Formula, Symmetry, Functional, Absorption of a small sphere in water (400 to 700 nm) [μm²/μm³], Absorption of a small sphere in water (700 to 1350 nm) [μm²/μm³]
MnPt6In, P4/mmm, r2SCAN meta-GGA, 12, 4.6